Calculated properties

| Crystal | Symmetry | Method | Fully spin-polarised energy range at the top of the valence band [eV] | Opposite-spin conduction band edge above the CBM [eV] |
|---|---|---|---|---|
| Pu$_2$Cl$_5$ | C2/c | r2SCAN+U | 3.60 | 2.24 |
| Co$_7$Sb$_2$O$_{12}$ | C2 | r2SCAN+U | 0.46 | 0.01 |